Simulation summary

Compound  Space group  System  Method  Remark  Result
Be4CoAl  F-43m  Ir substituting for Co, 1 in 8  r2SCAN  -  lattice parameter along the a axis 5.959 Å; average of the 16 shortest interatomic distances from the doping site 2.521 Å; per-atom volume change ΔV/V0 1.149 %
Al7As4P3  R3m, no. 160  neutral antisite aluminum on the arsenic sublattice (AlAs) (site 2 of 4), 56-atom simulation cell  LDA  doubtful  total spin moment ms of the cell 0.221 μB; largest single-site spin moment (m_max) 0.093 μB
La4Pt3Au  Pmm2  neutral Au-on-Pt antisite (site 3 of 3), 32-atom cell  r2SCAN  -  mean outward relaxation of the nearest neighbours around the defect 0.053 Å; displacement d_max of the most displaced host atom 0.090 Å
Zr4NbCN4  Cm  -  BEEF-vdW  -  electronic DOS in a window of about ±0.4 eV centered on the Fermi energy 0.361 states/eV per atom
Sr6Sn2O  P-3m1  -  vdW-DF-cx  doubtful: the average over energy may be far from the value at the Fermi level itself, and can even change the other way  electronic DOS in a window of about ±0.4 eV centered on the Fermi energy 0.317 states/eV per atom
PdTi4  I4/mmm, no. 139  (001) surface plane, thickness t = 8.5 Å  HSE06  -  electronic DOS in a window of about ±0.2 eV centered on the Fermi energy 0.741 states/eV per atom
ordered Hf0.2Zr0.4Ti0.4N  Immm, no. 71  -  PBEsol  -  lowest ω_opt(Γ) (< 0 if imaginary) 129.5 1/cm
Cu5PtZn6  Immm, no. 71  (001) surface plane, thickness t = 11.5 Å  r2SCAN  -  WF 4.69 eV